PtAs (P-3m1, no. 164) by Ziman's formula (on r²SCAN's electron-phonon coupling, with PBEsol's spin-orbit correction) → d ln ρ_e-ph/dT at room temperature (r2SCAN, SOC-corrected where applicable) 0.357 % per K
NbAu (Cmme, no. 67) by r²SCAN → crystallographic density D_x 13.63 g cm⁻³, formation energy ΔE_cp relative to the most competing phases 41 meV/atom, E_coh per atom 5.07 eV/atom, DOS at the Fermi level 0.63 per eV per atom
MnRhGe4(211) surface (I4/mcm, no. 140) by r²SCAN → surface energy per unit area 0.79 J/m2
ordered Ga0.5Al0.5As0.5P0.5 (R3m, no. 160) by HSE06 → magnetic moment 0.00 μB/atom
MgZn2Se3 (Imm2, no. 44), temperature: 300, mass of: Se, mass: 45.9 by Boltzmann equation in r²SCAN+rVV10, with Se's mass set to 45.9 → r2SCAN Boltzmann-transport lattice thermal conductivity κ_lat at room temperature, averaged over x, y and z, with the mass of one element artificially changed 12.68 W/m·K, maximum directional κ_L at room temperature from the r2SCAN phonon Boltzmann transport equation with one element's mass modified 14.20 W/m·K, minimum over directions of the lattice thermal conductivity κ_l at room temperature from r2SCAN Boltzmann transport with mass substitution on one element 11.82 W/m·K, r2SCAN-BTE phonon thermal conductivity anisotropy factor (highest/lowest direction) at room temperature after changing the atomic mass of one element 1.20, mean phonon thermal conductivity of the isotopically pure crystal at room temperature from the Boltzmann transport equation in r2SCAN, with the mass of one element altered 13.08 W/m·K, mean phonon Γ/ω at room temperature (r2SCAN BTE, atomic mass of one species altered) 1.38 %
K2Ag5In4 (Fmmm) by r²SCAN → elastic shear modulus 16 GPa, E 43 GPa
NaSrAs(0001) surface (P-62m, no. 189) by r²SCAN → surface energy per unit area 0.82 J/m2
Hf2Sn (P6_3/mmc, no. 194), start: r²SCAN by G0W0@r²SCAN → τ_e at 2 eV (G₀W₀) 6.0 fs, G0W0 electron inelastic mean free path at 2 eV 2.2 nm, G0W0 hole lifetime at 2 eV 4.8 fs, hole λ_inel (2 eV, G₀W₀) 1.6 nm, G0W0 electron inelastic mean free path at 5 eV 0.5 nm